compound  symmetry  theory  result
Ba2MgCd3As4  P-4m2  HSE06+D3  volume 24.7 Å³ per atom
Ca2InGa2GeSi2O12F  P2_1/m  hybrid DFT (HSE06)  calculated least direct gap 4.30 eV